Computed values

* copper (No. 225), pure shear stress on the (110) plane in the [001] direction: r²SCAN (remark: past the first instability in r2SCAN) strain energy (at 21% shear strain) 126.1 meV/atom, strain energy (at 24.5% shear strain) 162.5 meV/atom, strain energy (at 26.4% shear strain) 181.5 meV/atom, strain energy (at 28% shear strain) 197.2 meV/atom, strain energy (at 29.8% shear strain) 212.9 meV/atom, strain energy (at 31.5% shear strain) 227.6 meV/atom
* ZnInGaO4 (R3m), Cr on In's site, ordered model, neutral, 3 unpaired electrons: HSE06 on-site force constant of Cr (softest direction) 16.3 eV/Å², on-site force constant of Cr (intermediate direction) 20.1 eV/Å², on-site force constant of Cr (stiffest direction) 20.1 eV/Å²